We ran rev-vdW-DF2 on an ordered monolayer of the thiol C12H23F3S (R-SH → RS* + ½ H2, R = 12,12,12-trifluorododecyl) on pristine Ir(111) (3.14 × 10¹⁴ molecules/cm², 1 per cell) (remark: this kind of calculation missed its lab check) and found that its SAM thickness (uncoated surface's top atom to molecules' top atom, H atoms excluded) is 11.6 Å.
We ran HSE06 on r2SCAN geometries on an In atom (neighbours O at 2.06, 2.18 and 2.18 Å; H at 1.71 Å; nearest metal In at 3.39 Å; 1.71 Å from the defect) at interstitial H (charge -1; as H on metal; nearest metals In at 1.7 Å, In at 2.5 Å, In at 3.1 Å, In at 3.3 Å and In at 3.4 Å) in a-In-Zn-O (cation ratio In:Zn = 5:1) (remark: such values missed their lab check, which had only other elements; a learned potential made the glass; usually not the lowest form at this charge; includes a lasting rearrangement of the glass) and found that its C_Q(¹¹⁵In) is -502 MHz and its EFG tensor asymmetry is 0.08.
When an N atom (bonded to 3 Si at 1.65 to 2.01 Å; 1.6 Å from the defect's centre; 3.7 Å into the amorphous Si3N4 from the interface at the N face (000-1) of Al0.25Ga0.75N) at an N vacancy (charge +1; 2.3 Å into the amorphous Si3N4 from the interface at the N face (000-1) of Al0.25Ga0.75N) in a stack of Si3N4 on polar Al0.25Ga0.75N surfaces is calculated with HSE06 ΔSCF (remark: atoms' shifts narrowly missed their lab check; one small model of the interface; includes a wider rearrangement of the stack; a bond of the stack has broken; a lower structure may be missing), the defect-induced shift in the N 1s binding energy of the same atom is 0.30 eV.
We ran HSE06 on r2SCAN geometries on an O atom (bonded to 2 In and 1 Ga; to 2 In and 2 Ga without the defect; 3.92 Å from the defect) at interstitial H (charge -1; as a hydroxyl; nearest metals Ga at 2.4 Å, Ga at 2.5 Å, In at 2.6 Å, Ga at 2.7 Å and In at 2.9 Å) in amorphous In-Ga-Zn oxide (In:Ga:Zn = 2:3:1) (remark: such values missed their lab check; a learned potential made the glass; it may ionize in a larger cell; metals trap two of the electrons, and in HSE06 such forms are almost never as stable as charge +1) and found that its ¹⁷O C_Q is 3.74 MHz.
When substitutional hafnium on the gallium site (HfGa) in cubic AsGa (charge 0, spin 1/2, about D2 symmetry, nucleus: As with 3 Ga at 2.45 to 2.46 Å and 1 Hf at 2.58 Å, 2.58 Å from the atom with the most spin, mean of 4 alike) is calculated with DD-PBE0 on HSE06 geometries (remark: the isotropic part lacks core polarization), the Fermi contact hyperfine constant of ⁷⁵As is -36.0 MHz and the axial hyperfine interaction parameter b for ⁷⁵As (where A∥ = a + 2b) is 1.67 MHz.
We ran r2SCAN+rVV10 on rev-vdW-DF2 geometries on an ordered monolayer of the phosphonic acid C7H9O3P (R-PO(OH)2 → RPO3H* + ½ H2, R = benzyl) on bare Pt(111) (3.75 molecules per nm², 1 per cell) (remark: this kind of calculation missed its lab check; such changes were mostly too negative; includes a rearrangement of the surface) and found that its ΔWF upon coating is -1.95 eV.
We ran r2SCAN+rVV10 on SiH3(NMe2) adsorbed on a free monolayer of MoSe2 (not dissociated, surface concentration 0.66E14 cm-2) and found that its deformation energy of the substrate is 0.00 eV, its E_def(adsorbate) is 0.01 eV, its interaction energy of adsorbate and substrate frozen in their adsorbed geometries is -0.46 eV and its dispersion component of the adsorption energy from the nonlocal correlation functional is -0.31 eV.
When gaseous MeCp (name: methylcyclopentadienyl radical) is calculated with binary-encounter-Bethe (BEB) theory on G0W0 levels//ωB97X-D3(BJ) (remark: not checked against measurements), the Maxwellian electron-impact ionization rate coefficient at Te = 2 eV is 6.5e-16 m³/s, the Maxwellian electron-impact ionization rate coefficient at Te = 3 eV is 4.1e-15 m³/s, the Maxwellian electron-impact ionization rate coefficient at Te = 5 eV is 2.3e-14 m³/s and the Maxwellian electron-impact ionization rate coefficient at Te = 10 eV is 1.1e-13 m³/s.
When a defect pair of antisite zinc on the gallium sublattice and substitutional tungsten on the indium site (ZnGa–WIn) in GaInO4Zn (P2/m) (Ga and Zn in ordered rows, charge state 0, spin S = 1, at the In site, 6-fold O coordination with average distance 2.19 Å, near Cs symmetry) is calculated with DD-PBE0 on HSE06 geometries (remark: sensitive to the k-mesh), the total spin population on the Ga atoms is 0.00 electrons, the total spin population on the In atoms is 0.07 electrons, the total spin population on the O atoms is 0.39 electrons, the total spin population on the W atoms is 1.52 electrons and the total spin population on the Zn atoms is 0.01 electrons.
When a single Bi adatom at a close-packed step of fcc Co(100) is calculated with r2SCAN+rVV10 (remark: this method missed its lab check on barriers), the upper-terrace diffusion barrier (hopping) is 0.519 eV, the diffusion barrier for hopping along the lower step edge is 0.212 eV, the E_hop for descent over the step (from the upper edge) is 0.692 eV, the additional step-edge barrier for hopping down, taken as descent saddle energy minus terrace saddle energy is 0.217 eV, the activation energy for step descent via the exchange mechanism, starting at the upper edge is 0.793 eV and the Ehrlich–Schwoebel barrier for exchange (step-descent saddle energy minus terrace saddle energy) is 0.318 eV.
We ran GGA-PBEsol on AsIn (F-43m) (pure shear stress on the (001) plane in the [110] direction) (remark: the same calculation in r2SCAN missed its lab check) and found that its theoretical strength in shear τth (first local maximum of the Cauchy stress) is 6.89 GPa.
When a C atom (in C7H12HfNO; bonded to 3 H and N; one of 2 alike) of the adsorbed product of the step O-Hf(C5H5)(NMe2)2* + H2O → O-Hf(C5H5)(NMe2)(OH)* + HNMe2 (earlier: HfCp(NMe2)3 binds at O-H and loses NMe2 as HNMe2) on am-Ta2O5 with a surface OH concentration of 4.7 per nm² (areal coverage of 0.79 per square nanometer) is calculated with r2SCAN ΔSCF on r2SCAN+rVV10 geometries (remark: not checked against measurements; one small patch, and a learned potential made the glass; the surface is metastable, as it has a lower form; the product may have lower forms), the ΔBE(C 1s) vs. C bonded to 3 H and 1 N in HfCp(NMe2)3(g) is -0.55 eV, the C 1s XPS binding energy shift due to initial-state effects, relative to C attached to 3 H and N in HfCp(NMe2)3 precursor vapor is 0.33 eV and the final-state contribution to the C 1s core-level shift relative to C bonded to 3 H and N in gas-phase HfCp(NMe2)3 is -0.88 eV.
We ran PBEsol on HSE06 geometries on Ni on Ti's site in rutile TiO2 (P42/mnm) (charge +2, spin 1, about Cs symmetry, nucleus: O with 3 Ti at 1.93 to 2.04 Å, 2.75 Å from the atom with the most spin) (remark: a lower, rearranged state exists; the ground state is unsure; not a gapped ground state in this method) and found that its ¹⁷O Fermi contact term is -3.88 MHz, its anisotropic part b of the ¹⁷O hyperfine interaction (A∥ = a_iso + 2b) is 2.77 MHz, its ¹⁷O quadrupole coupling constant is -1.35 MHz and its spin density integrated over the atom's Voronoi cell is 0.065 electrons.
When the reaction As-As + HCl → As-Cl + H-As of one molecule with one As-As bond in a-As2Se3 (at one 2.53 Å bond picked for a low product, with the attacked As bonded to 2 Se and 1 As, and the leaving As to 1 Se and 2 As at angles of 85° and 95° to the bond, at the transition state) is calculated with r2SCAN+rVV10 (remark: a learned potential made the glass), the q_Bader(attacked As) is 0.62 e, the leaving As Bader charge is 0.20 e, the Bader charge on the Cl atom of the molecule is -0.55 e and the Bader charge q(H) of the transferred atom is 0.10 e.
When Mg on Hf's site next to N on O's site in monoclinic HfO2 (P21/c) (charge 0, spin 1/2, on the O site with 3 Hf at a mean 2.08 Å, about C1 symmetry, nucleus: N with 1 O at 1.37 Å, 2 Hf at 2.21 to 2.24 Å and 1 Mg at 2.37 Å, part of the defect and with the most spin) is calculated with HSE06 hybrid DFT, the ¹⁴N HFC principal value Aii (lowest in magnitude) is -5.20 MHz, the ¹⁴N A-tensor eigenvalue of intermediate magnitude is -7.55 MHz, the A(¹⁴N) principal value (largest in magnitude) is 104 MHz and the core polarisation term of the ¹⁴N isotropic HFCC is -36.6 MHz.
When the reaction In* + 3 F* + iPrOH(g) → In vacancy + InF2(OiPr)(g) + HF(g) at a top In atom (originally bonded to 6 F) on (01-12) InF3 (1.17 nm^2 surface supercell) is calculated with RPBE//r2SCAN+rVV10 (remark: r2SCAN+rVV10 missed its lab check on which materials etch), the energy of the overall reaction per atom removed is 3.61 eV.
We ran r2SCAN meta-GGA on W (Pm-3n) (A15 structure, in shear on (001) along [110], other stresses relaxed) (remark: not checked against measurements; the structure may change to another form before the highest stress; in r2SCAN an instability sets in before the peak) and found that its γ_eng at τ_peak is 42 %.
When an O atom (bonded to 4 In; 2.70 Å from the defect) at interstitial H (charge +1; as a hydroxyl; nearest metals In at 2.6 Å, In at 2.6 Å, In at 2.6 Å, In at 2.7 Å and In at 2.8 Å) in amorphous In2O3 is calculated with r2SCAN meta-GGA (remark: such values missed their lab check; a learned potential made the glass), the ¹⁷O C_Q is -3.57 MHz and the EFG tensor asymmetry is 0.75.
We ran HSE06 hybrid DFT on a defect pair of substitutional oxygen on the nitrogen site and substitutional oxygen on the nitrogen site (ON–ON) in h-BN (P63/mmc) (at the measured lattice, charge +1, spin 1/2, about Cs symmetry, nucleus: N with 3 B at 1.45 Å, 3.88 Å from the atom with the most spin, mean of 2 alike) and found that its ¹⁴N Fermi contact hyperfine constant is 0.78 MHz, its dipolar hyperfine coupling T of ¹⁴N (A∥ = A_iso + 2T) is 0.18 MHz, its CQ(¹⁴N) is -0.05 MHz, its spin density integrated over the atom's Voronoi cell is 0.003 electrons and its p-orbital spin population in the atom's PAW sphere is 0.001 electrons.
We ran GGA-PBEsol on an isolated Au atom adsorbed on the bare (10-10) facet of wurtzite ZnO (remark: the same calculation in r2SCAN+rVV10 missed its lab check on metal adatoms) and found that its atomic adsorption energy with respect to the isolated atom (negative means binding) is -1.531 eV.
We ran RPBE//rev-vdW-DF2 on the reaction Si3H8* → SiH3SiH2SiH2* + H* on Si-terminated C54-TiSi2(111) precovered with 5.9 I per nm² (1.36 nm² cell) (remark: it may split as it lands; the layer has a lower arrangement that the search missed; the layer rearranges into a higher form than its reference, and a lower one may exist; the reactant is unbound in this method, so this means little) and found that its forward barrier Ea,fwd, referenced to the adsorbed reactant is 1.10 eV.
When the molecular O2 interstitial defect in amorphous InGaO (In/Ga = 1/5) (located by a void, where at net charge 0 it sits as triplet molecular O2, one end forming a 2.55 Å In–O bond and the other O free of metal bonds) is calculated with HISS (remark: a learned potential made the glass; not checked against measurements, and a related check on crystals missed; one site in one model), the (-2/-1) thermodynamic transition level below the conduction band edge is 1.23 eV.
When zinc blende AlN co-doped with 12.5% Zn and 4.17% W on the cation sites (fully relaxed, single Al40Zn6W2N48 SQS) is calculated with r2SCAN meta-GGA (remark: not checked against measurements), the total energy relative to the wurtzite structure is 27.5 meV per formula unit.
We ran HSE06 hybrid DFT on Sc,V-codoped polar orthorhombic HfO2 (Pca2₁) with 6.25% Sc and 6.25% V on the cation sites (fully relaxed, single Hf28Sc2V2O64 SQS) (remark: not checked against measurements) and found that its a lattice parameter is 5.295 Å, its b-axis lattice constant is 5.010 Å and its cell length c is 5.057 Å.